Calculated properties

r2SCAN run on CoNi₃B₄ (Cm) finished: mean Ni–neighbor distance (7 nearest neighbors) = 2.137 Å, mean Co–neighbor distance (7 nearest neighbors) = 2.121 Å
LDA run on delafossite YCuO2 (R-3m), Sb substituting for Cu, 1 in 7 finished: total spin moment m_s of the cell = 1.976 μ_B, largest atomic spin magnetic moment = 0.434 μ_B